First-principles data

Formula	Symmetry	Theory	Remark	Excess enthalpy over a mechanical mixture of P4/mmm Fe6GaSi and P4/mmm Fe6GaGe [meV/atom]
Ga2Fe12SiGe	I4/mmm, No. 139	LDA	doubtful: it includes the strain energy of another functional's geometry	-0.148